DFT results

| compound | space group | method | DMFT energy of the lowest plasmon for the most conductive or the average polarisation [eV] |
|---|---|---|---|
| K2NiF4-type Ba$_{2}$RuO$_{4}$ | I4/mmm, No. 139 | r2SCAN+DMFT at 600 K with no U on the anions, paramagnetic | 1.38 |